Calculated properties

Cs₂PtIClBr₂ in Pm by WC (remark: doubtful: it includes the strain energy of another functional's geometry) -> E_mix (ref. Cs₂PtCl₂Br₂ and Cs₂PtI₂Br₂, both Pmm2) 1.493 meV atom⁻¹